DFT results

CH3C(C)C(CH3)O adsorbed on the Ru (0001) facet; rev-vdW-DF2; shortest bond from adsorbate C to surface Ru: 1.99 Å; shortest bond from adsorbate O to surface Ru: 2.08 Å; longest C-C bond length within the adsorbate: 1.52 Å; C-O bond length within the adsorbate: 1.28 Å